Calculated properties

When Pb2MnPaS5 (space group Cmc21) is calculated with r2SCAN, the onset of opposite-spin states below the top of the valence band is 1.55 eV and the opposite-spin CBM relative to the overall CBM is 0.13 eV.

When MgTi2O4 (space group P1) is calculated with r2SCAN+U, the onset of opposite-spin states below the top of the valence band is 0.05 eV and the opposite-spin CBM relative to the overall CBM is 0.15 eV.

When C2 Dy7 I12 O1 (space group P-1) is calculated with r2SCAN+rVV10, the onset of opposite-spin states below the top of the valence band is 1.27 eV and the opposite-spin CBM relative to the overall CBM is 0.50 eV.

When Cs2LiGdCl6 elpasolite is calculated with r2SCAN+rVV10, the onset of opposite-spin states below the top of the valence band is 0.00 eV and the opposite-spin CBM relative to the overall CBM is 0.96 eV.

We ran r2SCAN+rVV10 on Cl14 Cs1 Hf1 (space group P1) and found that its onset of opposite-spin states below the top of the valence band is 0.01 eV and its opposite-spin CBM relative to the overall CBM is 2.29 eV.

We ran r2SCAN+rVV10 on C12H8CuN8NiO4 (space group C2/c) and found that its onset of opposite-spin states below the top of the valence band is 0.25 eV and its opposite-spin CBM relative to the overall CBM is 0.88 eV.

We ran r2SCAN+U+rVV10 on C5H18N2O21Se6V3 (space group P1) and found that its onset of opposite-spin states below the top of the valence band is 1.57 eV and its opposite-spin CBM relative to the overall CBM is 0.64 eV.

We ran r2SCAN+U on Ba1 F7 Mo1 (space group P2_1/m) and found that its onset of opposite-spin states below the top of the valence band is 2.28 eV and its opposite-spin CBM relative to the overall CBM is 0.67 eV.